- monoclinic SnNS (P21/c), hole carriers: HSE06 with spin–orbit coupling thermoelectric power at 600 K and a carrier density of 1e+18 cm⁻³ 611 uV/K, thermoelectric power at 600 K and a carrier density of 1e+19 cm⁻³ 413 uV/K, thermoelectric power at 600 K and a carrier density of 1e+20 cm⁻³ 218 uV/K, thermoelectric power at 600 K and a carrier density of 1e+21 cm⁻³ 61 uV/K
- tetragonal CsBrF (I4/mmm): r2SCAN+rVV10 vibrational free energy F_vib at T = 50 K 20 meV atom⁻¹, vibrational free energy F_vib at T = 100 K 12 meV atom⁻¹, vibrational free energy F_vib at T = 200 K -18 meV atom⁻¹, vibrational free energy F_vib at T = 298 K -59 meV atom⁻¹, vibrational free energy F_vib at T = 600 K -230 meV atom⁻¹, vibrational free energy F_vib at T = 1000 K -515 meV atom⁻¹
- tetragonal Zr3Ni4Bi4 (I-42m), absolute temperature 300 K: r2SCAN meta-GGA phonon frequency below which 50% of the heat is carried 40 cm^-1, phonon frequency below which 90% of the heat is carried 101 cm^-1
- trigonal Mg2TeS (P3m1): r2SCAN+rVV10 Mg–S nearest-neighbor distance 2.44 Å, Mg–Te nearest-neighbor distance 2.71 Å